Within r²SCAN+U, CuBO2 [I-4m2, No. 119] is found to have a net moment of 0.00 μB per atom.
ThMn3CoP12 [R-3, No. 148] was studied in DFT (r2SCAN) (remark: the magnetic order is undecided), where its net moment equals 0.12 μB per atom.
Within DFT (r2SCAN), LiPd2Be13B2 [P-6m2] is found to have a net moment of 0.00 μB per atom.
Within r²SCAN+rVV10, K11Bi5O11 [Cm, No. 8] is found to have a net moment of 0.00 μB per atom.